We ran r2SCAN meta-GGA on YbBi$_2$O$_4$I (space group P4/mmm) (absolute temperature 600 K) and found that its lattice thermal conductivity κ$_L$ of an individual 100 nm crystallite along the a axis is 3.3 W/mK, its grain-interior phonon thermal conductivity parallel to b at 100 nm grain size is 3.3 W/mK and its grain-interior phonon thermal conductivity parallel to c at 100 nm grain size is 0.62 W/mK.
When electrons in In$_2$Te$_2$Se (space group I4$_1$md) is calculated with r²SCAN+SOC, the S (600 K, doping 1e+18 cm⁻³) is -619 uV/K, the S (600 K, doping 1e+19 cm⁻³) is -422 uV/K, the S (600 K, doping 1e+20 cm⁻³) is -236 uV/K and the S (600 K, doping 1e+21 cm⁻³) is -84 uV/K.